Calculated properties

| crystal | case | functional | remark | intrinsic coercive field for forward switching, from the steepest slope of the energy path [MV/cm] | theoretical intrinsic coercivity from the steepest slope of the polarization-reversal path, backward [MV/cm] |
|---|---|---|---|---|---|
| wurtzite ZnO with Be on 8.33% of the cation sites | stress-free, one quasi-random Zn44Be4O48 cell, uniform polarization reversal through the layered hexagonal structure | r²SCAN+rVV10 | this method missed its lab check; real films switch at far lower fields | 21.3 | 21.3 |